Computed values

Formula	Symmetry	Case	Method	Remark	Result
hexagonal La2O3	P-3m1	F on O's site next to Ge on La's site, charge -1, spin 1/2, on the O site with 4 La at a mean 2.39 Å, about C1 symmetry, nucleus: O with 3 La at 2.25 to 2.34 Å, 2.65 Å from the atom with the most spin	HSE06 hybrid DFT	this charge is never the stable one	smallest-magnitude principal value of the ¹⁷O hyperfine tensor -3.20 MHz; ¹⁷O A-tensor eigenvalue of intermediate magnitude -3.88 MHz; principal component of A(¹⁷O) with the largest absolute value -21.9 MHz; A_iso^core(¹⁷O) 4.70 MHz
c-silicon	-	complex of substitutional Au and substitutional Bi, spin-polarized, total moment 0 μB at charge state 0 and 1 μB at charge state -1	HISS	the spin is unsure; such values missed their lab check	vertical emission energy for radiative capture of an electron by the defect in charge state 0 0.43 eV; vertical electron photoionization energy of the defect in charge state -1 0.69 eV; vertical PL energy, valence band hole captured by the defect at q = -1 0.73 eV; vertical optical ionization energy, hole to the valence band, initial charge state 0 0.99 eV
monoclinic BiSbTe3	P2/m, No. 10	Cr interstitial, ordered alloy	r²SCAN+rVV10 with HSE06 band edges	an unsure finite-size correction; a lower state may be missing; a charge may not be stable; this method missed its lab check on levels	E_ZPL (electron capture, initial charge +2) 0.37 eV; relaxation energy for electron capture in charge state +2 0.10 eV; classical barrier for nonradiative electron capture in the +2 charge state 0.18 eV
amorphous ternary oxide containing indium and zinc in a mole ratio of 1 to 5	-	O atom (bonded to 4 Zn; 2.97 Å from the defect) at an O vacancy holding one H (charge +1; as H on metal; the missing O was bonded to 4 Zn; nearest metals Zn at 1.9 Å, Zn at 2.0 Å, Zn at 2.1 Å, Zn at 3.1 Å and Zn at 3.1 Å)	HSE06 on r²SCAN geometries	such values missed their lab check; a learned potential made the glass; the sign means little, as η is near 1	C_Q(¹⁷O) -2.42 MHz
cubic MgZn3Se4	P-43m, No. 215	Ag replacing Zn, ordered alloy	DD-RSH-CAM	less sure for a partly filled d or f shell; this method missed its lab check	E(0/+) - E_VBM 0.45 eV; E_CBM - E(0/+) 2.93 eV; E(−/0) - E_VBM 0.78 eV; E_CBM - E(−/0) 2.59 eV
the reaction Ti(N(CH3)2)3Cp(g) + NH3(g) → TiN(s) + CpH(g) + HN(CH3)2(g) + 2 CH3NCH2(g) + 3/2 H2(g)	-	-	r²SCAN+rVV10//rev-vdW-DF2	this method missed its lab check, putting depositions too far uphill	electronic reaction energy ΔE_r 2.12 eV; thermodynamic driving force as ΔG of reaction at 200 °C, each gas at 1 bar -0.82 eV; thermodynamic driving force as ΔG of reaction at 300 °C, each gas at 1 bar -1.32 eV; thermodynamic driving force as ΔG of reaction at 400 °C, each gas at 1 bar -1.82 eV
aluminum silicate model compound Si(OH)3-OAl(OH)2(H2O) undergoing Si–O cleavage by HF in aqueous medium	-	associative pathway, 3 additional explicit waters, etchant concentration 1 mol/L	PBE0-D3(BJ)/SMD//B3LYP-D4	this method missed its lab check; includes the metal's uptake of water; the metal may hold too few waters; forms with a further bridge, which can be much lower, were left out	G_rel of the 1st TS (forming Si–F bond, 25 °C, zero at separated reactants) 28.4 kJ/mol; Gibbs free energy of the first intermediate (adduct) relative to the separated reactants at 25 °C 22.5 kJ/mol
HfO2(-111) (monoclinic, hydroxylated, 2.3 terminal OH + 2.3 bridging OH + 2.3 H2O per nm²)	-	C atom (in C9H17N2Zr; bonded to 3 H and N; one of 4 alike) of the adsorbed product of the step O-H* + ZrCp(NMe2)3 → O-Zr(C5H5)(NMe2)2* + HNMe2, adsorption density 0.76 nm⁻²	r²SCAN+rVV10	the product may have lower forms	d_min(C–H) 1.09 angstrom; largest bond length d(C–H) 1.11 angstrom; d(C–N) 1.45 angstrom; vertical distance above the highest heavy atom of the adsorbate-free surface 2.1 angstrom
monoclinic ZrO2	P21/c	N on O's site next to N on O's site, charge +2, spin 1, on the O site with 3 Zr at a mean 2.09 Å and the O site with 3 Zr at a mean 2.09 Å, about C1 symmetry, nucleus: O with 3 Zr at 2.07 to 2.12 Å, 2.67 Å from the atom with the most spin	PBEsol on HSE06 geometries	the ground state is unsure	¹⁷O Fermi contact term -3.72 MHz; ¹⁷O dipolar hyperfine coupling T (A∥ = a_iso + 2T) -2.30 MHz; ¹⁷O nuclear quadrupole coupling e²Qq/h -0.73 MHz; site spin magnetisation (Voronoi-cell integration) 0.029 electrons
anatase titanium dioxide	I41/amd, No. 141	Co replacing Ti, charge -1, spin 2, about Cs symmetry, nucleus: Ti with 6 O at 1.92 to 1.99 Å, 3.7 Å from the atom with the most spin	HSE06 hybrid DFT	hardly checked against measurements for such a metal	isotropic hyperfine parameter a for ⁴⁷Ti -1.10 MHz; dipolar hyperfine constant T for ⁴⁷Ti (A∥ = a_iso + 2T) -0.31 MHz
the first intermediate in the aqueous cleavage of the Ge-O bond of Ge(OH)F2-OSiH3 (a cluster model of SiGe's oxide) by HF2⁻	-	3 further explicit waters, etchant at 1 mol/L, associative path; at this point: adduct	ωB97M-V/SMD//B3LYP-D4	-	Wiberg bond order (WBO) of the germanium–oxygen bond to the leaving group 0.67; charge of the central Ge in Knizia's intrinsic atomic orbital scheme 1.85 e; IAO charge on the leaving O -0.97 e
wurtzite ZnO	P63mc	Tc on Zn's site, charge +2, spin 1/2, about Cs symmetry, nucleus: O with 1 Tc at 1.90 Å and 3 Zn at 2.05 to 2.10 Å, 1.9 Å from the atom with the most spin, mean of 2 alike	r²SCAN on HSE06 geometries	the ground state is unsure; in a test radical the isotropic part was over 25% off the all-electron value	¹⁷O Fermi contact term -1.53 MHz; ¹⁷O dipolar hyperfine coupling T (A∥ = a_iso + 2T) -4.35 MHz
hydroxylated α-quartz SiO2(0001) surface with a geminal silanol density of 9.7 OH/nm²	-	etch step (*O)2SiF2 + HF(g) + NH3(g) → (*O)SiF3 + *OH + NH3(g) (HF breaking the Si-O back bond, with NH3 as the proton's relay), lateral cell area of 1.44 nm²	rev-vdW-DF2//r²SCAN+rVV10	r2SCAN+rVV10 missed its lab check on barriers; a barrierless path may exist; a higher saddle may lie on the way; the saddle covers only a later part of the step	forward activation barrier starting from the adsorbed reactant 1.17 eV; energy of the transition state relative to the isolated reactants -0.35 eV
rhombohedral indium gallium zinc oxide	R3m, No. 160	Ce replacing In, orientationally averaged, ordered configuration, +1 charge state, without scattering by free carriers	HSE06 (partly with r²SCAN force constants) + T-matrix and Boltzmann transport	the same calculation in r2SCAN missed its lab check on dopants that give free carriers; the defect's scattering is probably a little low; the real, disordered material conducts heat much less well	critical defect density n_c for a 10% loss of lattice thermal conductivity (LTC) at room temperature 1.3e+20 cm^-3
Si-C scission of Si(OH)3-C6H5 by F⁻ in water, modelling a low-k film before or after plasma exposure	-	associative pathway, 3 additional explicit waters, etchant concentration 1 mol/L	ωB97M-V/C-PCM//B3LYP-D4	this method missed its lab check	relative Gibbs energy of the pre-reactive complex (25 °C, separated reactants as zero) 8.6 kJ/mol; G_rel of the 1st TS (forming Si–F bond, 25 °C, zero at separated reactants) 46.9 kJ/mol; ΔG(INT) vs. separated reactants (adduct, 25 °C) 29.7 kJ/mol; Gibbs free energy change from the separate reactants to transition state 2 (Si–C bond rupture with 2 H transfers) at 25 °C 127.8 kJ/mol; Gibbs energy ΔG of the post-reactive complex relative to the reactants at infinite separation (25 °C) -65.9 kJ/mol
orthorhombic disilicon dinitride oxide	Cmc21, No. 36	Cr replacing Si, spin-3/2 center with charge -1 and roughly C1 symmetry	DD-PBE0 on HSE06 geometries	-	sum of Cr atomic spin populations 2.78 electrons; sum of N atomic spin populations 0.10 electrons; sum of O atomic spin populations 0.07 electrons; sum of Si atomic spin populations 0.06 electrons